transition-state theory on ωB97M-V//r²SCAN+rVV10 predicts that the reaction N-H* + HfCp(NMe2)3 → N-Hf(C5H5)(NMe2)2* + HNMe2 (HfCp(NMe2)3 = (cyclopentadienyl)tris(dimethylamido)hafnium) at a full inhibitor layer of 2,2,6,6-tetramethyl-3,5-heptanedione (enol) (bound by Hthd + NH2* → C11H19O2* + NH3; 1.7 per nm²), less one molecule per cell, on amorphous Si3N4 with surface densities of 4.3 NH2 and 4.3 NH per nm² (A = 1.16 nm², P = 10 Pa) (remark: not checked against measurements; its edge-sharing tetrahedra may be unusually reactive; one patch of a glass that a learned potential made; the reference layer relaxed to a lower form; the slab has a lower form; with estimated vibrations) has a log10(net TOF / s⁻¹) at 150 °C, without competing reactions of -3.9, a log10(net TOF / s⁻¹) at 250 °C, without competing reactions of -4.1 and a log10(net TOF / s⁻¹) at 350 °C, without competing reactions of -4.2.
transition-state theory on HSE06-D3(BJ)//r²SCAN+rVV10 predicts that the reaction O-H* + MoO2Cl2 → O-MoO2Cl* + HCl at a full inhibitor layer of acetic acid (bound by AcOH + OH* → C2H3O2* + H2O; 5.7 per nm²), less one molecule per cell, on wurtzite CoO(0001) with 5.7 bridging OH per nm² (a model of cobalt's native oxide) (1.40 nm² cell, gas at 10 Pa) (remark: not checked against measurements; with estimated vibrations) has an Arrhenius-form activation energy for release of the gaseous product from the surface at 400 °C of 0.41 eV and a lg(k_des/s⁻¹) for gaseous product desorption, T = 400 °C of 11.9.